Task: estimate the DFT (PBE) result for Ge1 Hf1 N8 Si3 Sn1 [Pm] (P = 1.5 GPa) (remark: doubtful).
Answer: directional harmonic mean hole mass ⟨1/m$_{h}$*⟩⁻¹ 1.565 m_e

Task: estimate the DFT (PBE) result for Al1 In2 O6 Sc1 [Cm] (uniaxially strained by -3% along [100]).
Answer: directional harmonic mean hole mass ⟨1/m$_{h}$*⟩⁻¹ 2.507 m_e, energy difference ΔE with respect to the unstrained lattice 2.964 meV/atom and uniaxial stress (+ tensile, − compressive) -2.590 GPa

Task: estimate the DFT (LDA) result for Zn4GeSiO8 [I-4].
Answer: directional harmonic mean hole mass ⟨1/m$_{h}$*⟩⁻¹ 3.522 m_e

Task: estimate the r2SCAN+rVV10 result for Cl4 K2 Ni1 [P4/mmm] (remark: doubtful).
Answer: directional harmonic mean hole mass ⟨1/m$_{h}$*⟩⁻¹ 5.022 m_e